## bare (0001) face of ruthenium, reaction Hf(NO3)4 → HfN4O12* (with its ring open) at a full inhibitor layer of acetylacetone (enol) (bound by Hacac → C5H7O2* + ½ H2; 2.5 per nm²), less one molecule per cell,, supercell area 1.57 nm², p_gas = 10 Pa
transition-state theory on optB88-vdW//r2SCAN+rVV10 results
remark: not checked against measurements; other bonds change too; with estimated vibrations
common logarithm of the rate coefficient for the reverse process (per second) at 250 °C: 0.4
log10 of the reaction probability at 250 °C: 0.0

## bare TiN(100), reaction MoF6 → MoF5* + F* at a full inhibitor layer of pyridine (bound by pyridine → C5H4N* + ½ H2; 4.5 per nm²), 1.78 nm² cell, gas at 10 Pa
transition-state theory on r2SCAN+rVV10 results
remark: not checked against measurements; each molecule is taken to wait as the bound ion; from a constrained structure, not a true saddle; the top may be a constrained point on the way into the layer; with estimated vibrations
common logarithm of the rate coefficient for the reverse process (per second) at 400 °C: 4.3

## hydroxylated w-ZnO(0001) with 5.6 bridging OH nm⁻², reaction SiMe3(NMe2) → SiMe3* + NMe2* (SiMe3(NMe2) = (dimethylamino)trimethylsilane), supercell area 1.08 nm², p_gas = 10 Pa
transition-state theory on optB88-vdW//r2SCAN+rVV10 results
remark: r2SCAN+rVV10 missed its lab check on sticking probabilities; other bonds change too; the polar slab has an unscreened field; the saddle may be that of another motion
common logarithm of the rate coefficient for the reverse process (per second) at 250 °C: -1.9

## OH-terminated amorphous Al₂O₃ (7.2 OH nm⁻²), reaction acetone → acetone* (bound by its C and its O), supercell area 1.11 nm², p_gas = 10 Pa
transition-state theory on rev-vdW-DF2//r2SCAN+rVV10 results
remark: this method missed its lab check on sticking probabilities; a lower path may exist; one patch of a glass that a learned potential made; the slab has a lower form
common logarithm of the rate coefficient for the reverse process (per second) at 250 °C: 6.6

## a-Si₃N₄ with 4.3 NH₂/nm² and 4.3 NH/nm², reaction N-H* + HfI4 → N-HfI3* + HI, supercell area 1.16 nm², p_gas = 10 Pa
transition-state theory on r2SCAN+rVV10 results
remark: this method missed its lab check on sticking probabilities; its edge-sharing tetrahedra may be unusually reactive; one patch of a glass that a learned potential made; other bonds change too; the adsorbed by-product has given its proton to another atom; the slab has a lower form
common logarithm of the rate coefficient for the reverse process (per second) at 250 °C: 5.3

## non-crystalline SiO₂ with an areal fluorine density of 4.1 atoms nm⁻², reaction RuO4 → RuO4 (which only trades O with the surface, and is left with no bond to it), supercell area 1.45 nm², p_gas = 10 Pa
transition-state theory on rev-vdW-DF2//r2SCAN+rVV10 results
remark: this method missed its lab check on sticking probabilities; a product has no bond to the surface, and might desorb; one patch of a glass that a learned potential made; other bonds change too; the slab has a lower form; with estimated vibrations
common logarithm of the rate coefficient for the reverse process (per second) at 250 °C: -7.7

## bare (110) face of tungsten, reaction HfCp(NMe2)3 → C11H22HfN3* + H* (by C-H scission; HfCp(NMe2)3 = (cyclopentadienyl)tris(dimethylamido)hafnium) at a full inhibitor layer of benzenethiol (bound by PhSH → C6H5* + S* + ½ H2; 2.0 per nm²), supercell area 1.48 nm², p_gas = 10 Pa
transition-state theory on r2SCAN+rVV10 results
remark: not checked against measurements; a product has no bond to the surface, and might desorb; with estimated vibrations
common logarithm of the rate coefficient for the reverse process (per second) at 250 °C: 10.1

## OH-terminated amorphous HfO₂ (6.7 OH nm⁻²), reaction Hf(NMe2)4 → HfC8H24N4(H)* (in which the surface's O-H bond parts, with what it took from the surface in brackets; Hf(NMe2)4 = tetrakis(dimethylamido)hafnium) at a full inhibitor layer of hexanethiol (bound by HexSH + OH* → C6H13S* + H2O; 4.2 per nm²), supercell area 1.19 nm², p_gas = 10 Pa
transition-state theory on ωB97M-V//r2SCAN+rVV10 results
remark: not checked against measurements; one patch of a glass that a learned potential made; other bonds change too; with estimated vibrations
common logarithm of the rate coefficient for the reverse process (per second) at 250 °C: -0.6

## bare (111) face of copper, reaction RuO4 → RuO3* + O* at a full inhibitor layer of butylphosphonic acid (bound by BuPO3H2 → PC4H10O3* + ½ H2; 5.4 per nm²), less one molecule per cell,, supercell area 1.48 nm², p_gas = 10 Pa
transition-state theory on optB88-vdW//r2SCAN+rVV10 results
remark: not checked against measurements; from a constrained structure, not a true saddle; the inhibitors move aside, over an unknown barrier; the reference layer relaxed to a lower form; the top may be a constrained point on the way into the layer; with estimated vibrations
common logarithm of the rate coefficient for the reverse process (per second) at 250 °C: 6.2

## bare (110) face of molybdenum, reaction HfCpCl3 → C5H4Cl3Hf* + H* (by C-H scission; HfCpCl3 = trichloro(cyclopentadienyl)hafnium), supercell area 1.12 nm², p_gas = 10 Pa
transition-state theory on rev-vdW-DF2//r2SCAN+rVV10 results
remark: this method missed its lab check on sticking probabilities; a lower path may exist; other bonds change too; with estimated vibrations
common logarithm of the rate coefficient for the reverse process (per second) at 250 °C: 5.9
log10 of the reaction probability at 250 °C: 0.0

## bare C54 TiSi₂(001) surface, reaction MoO2Cl2 → MoO2Cl* + Cl* at a full inhibitor layer of 3-hexyne (bound by hexyne → C6H9* + H*; 2.6 per nm²), less one molecule per cell,, supercell area 1.57 nm², p_gas = 10 Pa
transition-state theory on rev-vdW-DF2//r2SCAN+rVV10 results
remark: not checked against measurements; the slab has a lower form; with estimated vibrations
common logarithm of the rate coefficient for the reverse process (per second) at 400 °C: 11.2

## amorphous MoO₃ with 4.1 OH/nm² (model of the native oxide on Mo), reaction O-H* + Ru(chd)(CO)3 → O-Ru(CO)3(chd·H)* (Ru(chd)(CO)3 = tricarbonyl(1,3-cyclohexadiene)ruthenium), supercell area 1.46 nm², p_gas = 10 Pa
transition-state theory on r2SCAN+rVV10 results
remark: this method missed its lab check on sticking probabilities; one patch of a glass that a learned potential made; with estimated vibrations
common logarithm of the rate coefficient for the reverse process (per second) at 250 °C: 2.9

## Cu2O(100) with 5.6 bridging OH per nm² (a model of copper's native oxide), reaction C3H9OSi* + H2 → C3H10OSi + H* at a full inhibitor layer of (dimethylamino)trimethylsilane (bound by SiMe3(NMe2) + H* → SiC3H9* + C2H7N; 2.8 per nm²), 1.43 nm² cell, gas at 10 Pa
transition-state theory on r2SCAN+rVV10 results
remark: this method missed its lab check on layers' densities and losses; a higher saddle may lie on the way
common logarithm of the rate coefficient for the reverse process (per second) at 250 °C: 11.5
log10 of the reaction probability at 250 °C: -11.1

## bare (111) face of platinum, reaction MoCp2H2 → MoH2(C5H5)* + C5H5* (MoCp2H2 = bis(cyclopentadienyl)dihydridomolybdenum), supercell area 1.07 nm², p_gas = 10 Pa
transition-state theory on optB88-vdW//r2SCAN+rVV10 results
remark: r2SCAN+rVV10 missed its lab check on sticking probabilities; a higher saddle may lie on the way; its electronic state is in doubt; the path was followed in a higher electronic state
common logarithm of the rate coefficient for the reverse process (per second) at 250 °C: 6.5
log10 of the reaction probability at 250 °C: 0.0